DFT results

Q: What does r²SCAN give for tetragonal Au$_{5}$Zn$_{3}$ (P4/mmm, no. 123) (at 5 GPa)?
A: The density of states within about 0.2 eV of the Fermi level is 0.224 states/eV per atom.

Q: What does HSE give for monoclinic FePd$_{4}$Ni$_{4}$ (C2/m, no. 12)?
A: The calculated band gap is 0.00 eV.

Q: What does HSE give for rhombohedral Co$_{3}$Pt$_{2}$Fe$_{3}$ (R$\bar{3}$m, no. 166)?
A: The formation energy is -0.36 eV/atom.

Task: estimate the LDA result for YCo2NiGa4 (R-3m) (remark: doubtful: it includes the strain energy of another functional's geometry).
Answer: formation energy -0.43 eV/atom

Q: What does r²SCAN give for Ti4Mn3Rh (P4/mmm)?
A: The volume is 13.4 Å³/atom.

Q: What does HSE give for monoclinic Y$_{6}$AsP$_{4}$Bi (C2/m, no. 12) (-0.8% uniaxial strain along [001])?
A: The calculated band gap is 0.00 eV.

Task: estimate the MACE-MPA-0 (machine-learned potential) result for antiperovskite Ba3SnO (Pm-3m).
Answer: shear modulus (Hill average) 24.14 GPa, Young's modulus (Hill average) 60.40 GPa, elastic constant C11 73.86 GPa, elastic constant C12 23.67 GPa, elastic constant C44 23.53 GPa and Poisson's ratio (Hill average) 0.251

Q: What does rev-vdW-DF2 give for trigonal VMo$_{3}$Se$_{7}$Te (P3m1, no. 156)?
A: The formation energy is -0.63 eV/atom.